DFT results

PtTe2, freestanding sheet / PBEsol (remark: without LO-TO splitting) / highest Γ-point phonon frequency 183 cm^-1
beta-Ge3N4, -2% uniaxial strain along [0001] / PBE / mean transverse normal strain 0.391 %